Simulation summary

Crystal  Symmetry  System  Theory  Remark  Result
TiSi  No. 62  suspended (100)-oriented film, 1.95 nm in thickness,, atomic layers: 24, termination: Ti on Si (both surfaces), as-cut outer layer spacing: 0.86 Å  r2SCAN  not checked against measurements  E − E_bulk per atom at 0 K 0.233 eV per atom; effective surface energy γ_eff at 0 K (excess energy per nominal area) 2.47 J/m^2
OsSi  No. 221  suspended (110)-oriented film, 1.46 nm in thickness,, thickness of 7 atomic planes  PBEsol on rescaled r²SCAN geometries  not checked against measurements  E − E_bulk per atom at 0 K 0.225 eV per atom; effective surface energy γ_eff at 0 K (excess energy per nominal area) 2.07 J/m^2
Pd2Al3  No. 164  suspended (10-10)-oriented film, 1.17 nm in thickness,, 10 atomic planes, top and bottom surfaces terminated by aluminum  r2SCAN  not checked against measurements  energy ΔE above the bulk crystal at T = 0 K with Al metal as the reservoir for atoms in excess of stoichiometry 0.247 eV per atom; surface energy per nominal area at 0 K (excess atoms referenced to Al metal) 1.45 J/m^2
OsAl  Pm-3m  free-standing 0.64 nm thick (110) film, 3 atomic layers  RPBE on rescaled r²SCAN geometries  not checked against measurements  E − E_bulk per atom at 0 K 0.603 eV per atom; effective surface energy γ_eff at 0 K (excess energy per nominal area) 2.23 J/m^2
TiSi2  No. 63  suspended (110)-oriented film, 1.82 nm in thickness,, 32 atomic layers, symmetric Si termination, as-cut d_12 = 0.40 Å to the subsurface Si layer  PBEsol on rescaled r²SCAN geometries  not checked against measurements  excess energy with respect to bulk at 0 K with diamond-cubic silicon as the reference for surplus atoms 0.179 eV per atom; surface energy per nominal area at 0 K (excess atoms referenced to diamond-cubic Si) 1.87 J/m^2
Cu3Al  No. 59  unsupported nanowire of diameter 0.49 nm with its axis along [010], made, with a the shorter of a and b, 8 atoms per period, composition Al2Cu6  r2SCAN  not checked against measurements; magnetic here, unlike the bulk, perhaps spuriously  E − E_bulk per atom at 0 K 1.119 eV per atom; effective surface energy γ_eff at 0 K (excess energy per nominal area) 1.82 J/m^2